Computed values

Q: What does r²SCAN+D3(BJ) give for a neutral Y interstitial in BaY2O4 (space group Fd-3m) (28-atom cell)?
A: The calculated highest occupied to lowest unoccupied eigenvalue gap is 0.000 eV.

Task: estimate the WC result for BaAg2SiSe4 (space group I-42m).
Answer: calculated highest occupied to lowest unoccupied eigenvalue gap 0.114 eV